DFT results

Within r²SCAN+rVV10, the band of the umbrella of CH3 bonded to O (3 modes per cell) at the reacting site before the step O-Hf(OMe)3* → O-HfH(OMe)2* + H2C=O (earlier: Hf(OMe)4 monomer binds at O-H and loses OMe as MeOH) on α-cristobalite SiO2(101) with 4.9 single silanols per nm² (1.6 nm² cell) (remark: such values missed their lab check in r2SCAN+rVV10) is found to have a ν̃_harm of the band's lowest-wavenumber component of 1466 1/cm and an ω_harm (highest mode of the band) of 1473 1/cm.